Compound  System  Functional  Remark  Isotropic ⁶⁹Ga hyperfine coupling a [MHz]  Axial ⁶⁹Ga hyperfine coupling b (A∥ = a + 2b) [MHz]
monoclinic gallia  (C(O) + C(O)) complex, charge +1, spin 1/2, on the O site with 3 Ga at a mean 1.91 Å and the O site with 3 Ga at a mean 1.91 Å, about Ci symmetry, nucleus: Ga with 5 O at 1.94 to 2.11 Å and 1 C at 2.13 Å, 2.13 Å from the atom with the most spin, mean of 2 alike  r²SCAN on HSE06 geometries  the isotropic part lacks core polarization; in a test radical the isotropic part was over 25% off the all-electron value  621  24.9
gallium(III) nitride  Re(Ga) defect, charge +3, spin 1/2, about Cs symmetry, nucleus: Ga with 4 N at 1.92 to 2.08 Å, 3.28 Å from the atom with the most spin, mean of 2 alike  r²SCAN on HSE06 geometries  the isotropic part lacks core polarization; in a test radical the isotropic part was over 25% off the all-electron value  53.4  6.17